low-density amorphous InGaZnO4 (5.24 g/cm³), In atom (with a share of the trapped electrons; neighbours O at 2.16, 2.21, 2.29 and 2.62 Å; nearest metal Zn at 3.09 Å; 3.19 Å from the defect) at an O vacancy holding one H (charge -1; as H on metal; the missing O was bonded to 1 In, 1 Ga and 1 Zn; nearest metals Ga at 1.7 Å, Zn at 1.9 Å, Zn at 2.9 Å, In at 3.2 Å and In at 3.6 Å)
functional: r2SCAN
remark: not checked against measurements; a learned potential made the glass; it may ionize in a larger cell; metals trap two of the electrons, and in HSE06 such forms are almost never as stable as charge +1; without the cell's charged background, about 0.2 eV higher per unit of positive charge; with the core hole its sign may differ
initial-state In 1s core-level binding energy shift relative to the In average in the defect-free film: -0.18 eV
initial-state In 1s core-level shift (CLS) from the same atom's binding energy in the pristine structure: -0.26 eV